When potassium solute at the Σ7 CSL symmetric tilt boundary (321)[-111] in fcc gold (1 solute atom per 0.95 nm²) is calculated with RPBE (remark: the same calculation in r2SCAN missed its lab check), the min E_seg vs. substitutional solute in bulk Au (E_seg < 0: segregation favored) is -0.94 eV.